{"compound": "Y2CuTe", "space_group": "R3m, no. 160", "method": "rev-vdW-DF2", "volume [Å³/atom]": 26.6}